Computed values

When the gas-phase ion-pair formation e⁻ + MoCl3(OEt) → MoCl2(OEt)⁺ + Cl⁻ + e⁻ is calculated with ωB97M-V//ωB97X-D3(BJ) (remark: not checked against measurements), the thermochemical threshold Eth(0 K) is 7.69 eV.
We ran PBE0-D3(BJ)//ωB97X-D3(BJ) on the gas-phase reaction e + GaHI2 → GaI2 + H⁺ + 2e (remark: not checked against measurements) and found that its thermochemical threshold Eth(0 K) is 16.53 eV.
When the PBr⁺ + O + 2e⁻ channel in electron ionization of gaseous POBr is calculated with CCSD(T)//ωB97X-D3(BJ) (remark: not checked against measurements), the thermochemical threshold Eth(0 K) is 15.37 eV.
We ran PBE0-D3(BJ)//ωB97X-D3(BJ) on the gas-phase dissociative ionization e⁻ + SiH2(NHMe2) → SiH2 + HNMe2⁺ + 2 e⁻ (remark: not checked against measurements) and found that its thermochemical threshold Eth(0 K) is 9.55 eV.
We ran B2GP-PLYP-D3(BJ)//ωB97X-D3(BJ) on the gas-phase ion-pair formation e⁻ + ZrCl3(NHtBu) → ZrCl3⁻ + NHtBu⁺ (rearranged) + e⁻ (remark: not checked against measurements; a ground state's spin is unsure; spin-contaminated) and found that its thermochemical threshold Eth(0 K) is 7.92 eV.
We ran PBE0-D3(BJ)//ωB97X-D3(BJ) on the gas-phase dissociative electron attachment e⁻ + Ru(allyl)I(CO) → Ru(allyl)I⁻ + CO (remark: not checked against measurements) and found that its thermochemical threshold Eth(0 K) is 0.34 eV.
When the electron-induced dipolar dissociation of gaseous CFI3 into F⁻ and CI3⁺ is calculated with B2GP-PLYP-D3(BJ)//ωB97X-D3(BJ) (remark: not checked against measurements), the thermochemical threshold Eth(0 K) is 8.11 eV.
We ran B2GP-PLYP-D3(BJ)//ωB97X-D3(BJ) on the gas-phase dissociative electron attachment e⁻ + TeH(tBu) → TeH⁻ + tBu (remark: not checked against measurements) and found that its thermochemical threshold Eth(0 K) is 0.05 eV.
When the gas-phase dissociative electron attachment e⁻ + In(EtCp)Me2 → InMe2 + EtCp⁻ is calculated with ωB97M-V//ωB97X-D3(BJ) (remark: not checked against measurements), the thermochemical threshold Eth(0 K) is 0.88 eV.
When the gas-phase dissociative ionization e⁻ + Zr(CF3)(OMe)3 → Zr(CF3)(OMe)2 + OCH3⁺ (rearranged) + 2 e⁻ is calculated with B2GP-PLYP-D3(BJ)//ωB97X-D3(BJ) (remark: not checked against measurements), the thermochemical threshold Eth(0 K) is 12.22 eV.
When the gas-phase dissociative electron attachment e⁻ + GaMe2(NC4H8) → GaMe(NC4H8) + CH3⁻ (ligand: pyrrolidino) is calculated with ωB97M-V//ωB97X-D3(BJ) (remark: not checked against measurements), the thermochemical threshold Eth(0 K) is 3.25 eV.
When dissociative electron capture by gaseous RuF(NH2) to give Ru(NH2)⁻ and atomic fluorine is calculated with PBE0-D3(BJ)//ωB97X-D3(BJ) (remark: not checked against measurements; a ground state's spin is unsure), the thermochemical threshold Eth(0 K) is 4.23 eV.